DFT results

r²SCAN+rVV10 and r²SCAN predicts that SrTeS3 [Pna21] has a position of the strongest infrared absorption band of 301 cm-1, an intensity of the strongest IR band of 439 km/mol, a ΣI_IR of 2088 km/mol and a highest infrared-active longitudinal optical mode frequency of 372 cm-1. HSE06 + spin-orbit coupling gives mobile electrons in WBaO$_{4}$ [Cmcm] a Seebeck coefficient (1e+18 cm⁻³ doping, 900 K) of -668 μV K⁻¹, a Seebeck coefficient (1e+19 cm⁻³ doping, 900 K) of -470 μV K⁻¹, a Seebeck coefficient (1e+20 cm⁻³ doping, 900 K) of -284 μV K⁻¹ and a Seebeck coefficient (1e+21 cm⁻³ doping, 900 K) of -141 μV K⁻¹. r2SCAN meta-GGA gives Mo$_{5}$Ge$_{3}$ [I4/mcm] a mean on-site interatomic force constant (IFC) for Mo of 188 N/m and a mean on-site interatomic force constant (IFC) for Ge of 197 N/m. r2SCAN meta-GGA gives Ag$_{3}$Y$_{3}$TeS$_{8}$ [R$\bar{3}$m] an average phonon frequency of the Ag atoms of 43 cm-1, an average phonon frequency of the Y atoms of 135 cm-1, an average phonon frequency of the Te atoms of 122 cm-1 and an average phonon frequency of the S atoms of 211 cm-1. r2SCAN meta-GGA gives BeCu$_{2}$GeS$_{4}$ [I$\bar{4}$2m] a mean coefficient of linear thermal expansion at 1000 K of 11.4 ×10⁻⁶ K⁻¹. HSE06 + spin-orbit coupling predicts that holes in CdSnSbP [I212121] has a Seebeck coefficient (1e+18 cm⁻³ doping, 600 K) of 272 μV K⁻¹, a Seebeck coefficient (1e+19 cm⁻³ doping, 600 K) of 303 μV K⁻¹, a Seebeck coefficient (1e+20 cm⁻³ doping, 600 K) of 156 μV K⁻¹ and a Seebeck coefficient (1e+21 cm⁻³ doping, 600 K) of 66 μV K⁻¹. r²SCAN+rVV10 predicts that Ca$_{4}$Te$_{3}$S [P2/c] (remark: without LO-TO splitting) has an ω$_{max}$(Γ) of 244 cm-1. HSE06 hybrid DFT predicts that SrAgF5 [C2/c] has an ion-clamped dielectric constant of 3.42, a n of 1.85, a Δn of 0.465, a sub-gap reflectivity R of 0.089 and a high-frequency polarizability α$_{∞}$ of 13.0 Å³ per formula unit.